Simulation summary

With HSE06, we obtain for AuBr₂Cl₂Rb [C2/c] a computed minimum direct band gap of 2.49 eV, a computed band gap with SOC of 2.40 eV and a computed Eg^dir (with SOC) of 2.48 eV. With HSE06, we obtain for CaZrO3 [I4/mcm] a computed minimum direct band gap of 5.36 eV and a computed band gap with SOC of 5.31 eV.